Simulation summary

| Compound | Space group | Case | Functional | Remark | Result |
|---|---|---|---|---|---|
| triclinic Ga2MnS3Te | P1, No. 1 | Ti at the Ga position (site 1 of 2), substituted fraction x = 1/10 | PBEsol | - | net spin moment of the cell 24 μB; largest spin moment on one atom 4.054 μB |
| VW4O12 | I4/mmm | neutral W vacancy, 34-atom cell | PBEsol | doubtful | net spin moment of the cell 0.000 μB; largest spin moment on one atom 0.000 μB |
| orthorhombic K3Po2Se2Ta | Fmm2, No. 42 | W at the Ta position, substituted fraction x = 1/4 | PBEsol | doubtful: the cell isn't fully relaxed | net spin moment of the cell 1 μB; largest spin moment on one atom 0.506 μB |
| rocksalt PbTe | - | Sn at the Te position, substituted fraction x = 1/16 | HSE06 | - | net spin moment of the cell 2 μB; largest spin moment on one atom 0.437 μB |
| orthorhombic In3N6Sc2Y | Pmmm, No. 47 | Si at the N position (next to 4 In and 2 Sc), substituted fraction x = 1/24 | PBEsol | - | net spin moment of the cell 0.926 μB; largest spin moment on one atom 0.282 μB |
| HfZr3S7Se | P3m1 | La substituting for Zr (site 1 of 3), 1 in 9 | rev-vdW-DF2 | doubtful: the moment doesn't fit the electron count, so bands are partly filled on this k-mesh | net spin moment of the cell 0.547 μB; largest spin moment on one atom 0.091 μB |
| orthorhombic Mg2N4SiTi | Pmn2_1, No. 31 | neutral missing Si atom, 32-atom supercell | r²SCAN | - | net spin moment of the cell 4 μB; largest spin moment on one atom 0.643 μB |
| monoclinic Ba5CrN5 | C2/m, No. 12 | La at the Ba position (site 2 of 4), substituted fraction x = 1/20 | r²SCAN | - | net spin moment of the cell 1 μB; largest spin moment on one atom 0.042 μB |
| cubic Cl6Fr2InSc | Fm-3m, No. 225 | neutral interstitial Fr, 30-atom supercell | DD-r2SCANH | doubtful | net spin moment of the cell 0.500 μB; largest spin moment on one atom 0.167 μB |
| FInS4Sb2 | - | Ge at the Sb position (5-fold site) in a sheet, substituted fraction x = 1/8 | LDA | - | net spin moment of the cell 0.995 μB; largest spin moment on one atom 0.156 μB |
| orthorhombic AgO2Rb | Cmcm, No. 63 | P at the O position, substituted fraction x = 1/16 | r2SCAN+D4 | - | net spin moment of the cell 1 μB; largest spin moment on one atom 0.444 μB |
| trigonal AsGaIn5P5 | P3m1, No. 156 | C at the P position (site 4 of 5), substituted fraction x = 1/20 | r2SCAN+rVV10 | doubtful | net spin moment of the cell 0.474 μB; largest spin moment on one atom 0.049 μB |
| titanite-type CaGe2O5 | C2/c | Co substituting for Ca, 1 in 4 | r2SCAN+rVV10 | - | net spin moment of the cell 3 μB; largest spin moment on one atom 2.645 μB |
| anti-bixbyite N2Zn3 | - | Co at the Zn position, substituted fraction x = 1/24 | r2SCAN+rVV10 | - | net spin moment of the cell 3.074 μB; largest spin moment on one atom 2.341 μB |
| monoclinic CsKMgPb | P2_1/m, No. 11 | Li at the Mg position, substituted fraction x = 1/8 | HSE06 | - | net spin moment of the cell 1 μB |
| S5Se5Sn4Ti | - | Bi at the S position (site 1 of 5) in a sheet, substituted fraction x = 1/10 | HSE06 | doubtful | net spin moment of the cell 0.000 μB; largest spin moment on one atom 0.000 μB |